1. IrCu2O3 (space group #12): DFT-r2SCAN width of the energy window where the principal components of Re ε differ in sign 0.00 eV, chroma C* 9, CIE L* 55, CIELAB red–green component 3, b* (yellowness/blueness) -8, lowest principal plasma energy 1.09 eV
2. Bi4PbHg3Na2 (space group #123): r²SCAN+rVV10 width of the energy window where the principal components of Re ε differ in sign 0.00 eV, chroma C* 3, CIE L* 93, CIELAB red–green component 0.00, b* (yellowness/blueness) 3, lowest principal plasma energy 4.82 eV
3. BeWB (space group #187): DFT-r2SCAN width of the energy window where the principal components of Re ε differ in sign 0.00 eV, chroma C* 10, CIE L* 80, CIELAB red–green component -3, b* (yellowness/blueness) 9, lowest principal plasma energy 6.41 eV
4. MgPd2In2 (space group P-3m1): DFT-r2SCAN width of the energy window where the principal components of Re ε differ in sign 0.00 eV, chroma C* 10, CIE L* 70, CIELAB red–green component 2, b* (yellowness/blueness) -10, lowest principal plasma energy 6.52 eV
5. Bi2CdSr (space group #139): r²SCAN+rVV10 width of the energy window where the principal components of Re ε differ in sign 1.02 eV, chroma C* 11, CIE L* 73, CIELAB red–green component 0.00, b* (yellowness/blueness) -11, lowest principal plasma energy 0.84 eV
6. NiLiSb (space group #216): DFT-r2SCAN width of the energy window where the principal components of Re ε differ in sign 0.00 eV, chroma C* 26, CIE L* 83, CIELAB red–green component -3, b* (yellowness/blueness) 26, lowest principal plasma energy 6.79 eV
7. Pt2BiSb (space group P-6m2): DFT-r2SCAN width of the energy window where the principal components of Re ε differ in sign 0.00 eV, chroma C* 5, CIE L* 86, CIELAB red–green component 1, b* (yellowness/blueness) 5, lowest principal plasma energy 6.34 eV
8. δ′-niobium mononitride (space group #194): DFT-r2SCAN width of the energy window where the principal components of Re ε differ in sign 0.16 eV, chroma C* 4, CIE L* 73, CIELAB red–green component 2, b* (yellowness/blueness) -4, lowest principal plasma energy 2.91 eV
9. PtBaGe (space group #198): DFT-r2SCAN width of the energy window where the principal components of Re ε differ in sign 0.00 eV, chroma C* 2, CIE L* 72, CIELAB red–green component 0.00, b* (yellowness/blueness) -2, lowest principal plasma energy 2.43 eV
10. ZnPt2Li (space group #225): DFT-r2SCAN width of the energy window where the principal components of Re ε differ in sign 0.00 eV, chroma C* 2, CIE L* 83, CIELAB red–green component 1, b* (yellowness/blueness) 1, lowest principal plasma energy 6.94 eV
11. LiCaSn4 (space group P4/mmm): DFT-r2SCAN width of the energy window where the principal components of Re ε differ in sign 0.00 eV, chroma C* 1, CIE L* 92, CIELAB red–green component 0.00, b* (yellowness/blueness) 1, lowest principal plasma energy 5.46 eV
12. S phase (Al2CuMg): DFT-r2SCAN width of the energy window where the principal components of Re ε differ in sign 0.00 eV, chroma C* 6, CIE L* 84, CIELAB red–green component 2, b* (yellowness/blueness) -5, lowest principal plasma energy 5.55 eV